perovskite YVO3 (Pnma), (121)-oriented surface by the study of adsorption in HSE06+D4 (starting from r²SCAN's structures) => adsorption energy of H2O by HSE06+D4 -1.27 eV, adsorption energy of NH3 by HSE06+D4 -1.45 eV, adsorption energy of H2O less that of NH3 by HSE06+D4 0.19 eV
Cu2FeSn3S8 (R-3m), (10-11) surface, slab: large by the study of adsorption in HSE06+D4 (starting from r²SCAN+rVV10's structures) => adsorption energy of H2O by HSE06+D4 -0.49 eV
tetragonal Cl1 Nd1 O1 (P4/nmm), (001)-oriented surface, slab: large by the study of adsorption in HSE06+D4 (starting from r²SCAN+rVV10's structures) => adsorption energy of H2O by HSE06+D4 -0.79 eV